First-principles data

| crystal | symmetry | case | theory | n at 589 nm (for ħω < direct E_g) | birefringence Δn at 589 nm for a photon energy below the direct gap |
|---|---|---|---|---|---|
| fergusonite YNbO4 | C2/c | gap: HSE06, wavelength: 589, thickness: 500 | r2SCAN with independent particles and HSE06's gap, at 589 nm | 2.14 | 0.118 |
| CsK4GeO3(NH)(NH2) | P1 | gap: HSE06, wavelength: 589, thickness: 500 | r2SCAN with independent particles and HSE06's gap, at 589 nm | 1.72 | 0.028 |
| corundum-type Mg4Nb2O9 | - | gap: HSE06, wavelength: 589, thickness: 500 | r2SCAN with independent particles and HSE06's gap, at 589 nm | 2.00 | 0.073 |